Simulation summary

Within DFT-HSE06, Hf on B's site in cubic BAs (F-43m) (charge +1, Hf relaxed off the site) (remark: from a small supercell, whose images affect the defect strongly) is found to have a length of each of the 3 shortest Hf–As contacts, counting neighbors of Hf and of its unrelaxed position of 2.40 Å, a longitudinal force constant between Hf and each of the 3 nearest As atoms neighboring it or its starting site of 17.0 eV/Å², a length of each of the 3 shortest Hf–B contacts, counting neighbors of Hf and of its unrelaxed position of 2.64 Å, a longitudinal force constant between Hf and each of the 3 nearest B atoms neighboring it or its starting site of 1.8 eV/Å², a hafnium–arsenic separation for the 4th closest As in the combined coordination environment of Hf and its unrelaxed site of 2.89 Å and a Hf–As bond-stretching force constant (4th closest As atom among the neighbours of Hf and of its original site) of 2.3 eV/Å².